GeO₃Sn (R32, #155) | GGA-PBE | E_form -1.14 eV per atom
BaSr2Mn2O6 (I4/mmm) | PBE+U | E_form -2.61 eV per atom
O₅SbTa (I4mm, #107) | SevenNet-l3i5 (machine-learned potential) | E_form -1.91 eV per atom
GdN₂Y (P4/mmm, #123) | MACE-MPA-0 (machine-learned potential) | E_form -1.69 eV per atom